formula  symmetry  system  method  result  experimental value
anatase TiO2  No. 141  +2% equibiaxial strain in (001), other strain components zero  GGA-PBEsol  static k value 105.2  unstrained TiO2 (anatase, I41/amd): static permittivity 31 (average over directions)
C14H4Te12  P-1  on the lattice of C14H4Se12  r2SCAN+D3(BJ)  nearest-neighbor distance averaged over all atoms 1.562 Å; mean bond length between the Te site and its 2 nearest neighbours 2.077 Å  -